Compound  Symmetry  System  Method  Remark  Result
Mn3 S2 Te2 Zn1  Pm, #6  +2.4% shear deformation between [001] and [010]  HSE06  doubtful: the differences between the cells may be largely numerical noise or rounding  highest zone-centre vibration of the computed cell 315.3 cm⁻¹
Al1 La1 S2  Pm, #6  -  PBEsol  -  highest zone-centre vibration of the computed cell 395.4 cm⁻¹
Ca1 Cu2 Se2  C2/m, #12  -  r2SCAN  -  highest zone-centre vibration of the computed cell 221.3 cm⁻¹
ordered Zn0.25Cd0.75Se  Amm2, #38  -  SevenNet-0 (machine-learned potential)  -  highest zone-centre vibration of the computed cell 193.9 cm⁻¹; energy of mixing from CdSe and ZnSe in the P42/mnm structure 9.508 meV/atom
Ag2 Cu1 Sn1  C2/m, #12  -  PET-OMAD-S (machine-learned potential)  -  highest zone-centre vibration of the computed cell 181.2 cm⁻¹
Ba2SeS2  Cmc21  -  r2SCAN  -  highest zone-centre vibration of the computed cell 315.0 cm⁻¹; energy of mixing from Ba2Se3 and Ba2S3 in the Cmc21 structure 4.160 meV/atom
Nb1 W4  P-1, #2  -  PET-OMat-S (machine-learned potential)  -  highest zone-centre vibration of the computed cell 268.7 cm⁻¹
SrTa2S4O2  C2  -  MACE-MPA-0 (machine-learned potential)  -  highest zone-centre vibration of the computed cell 572.4 cm⁻¹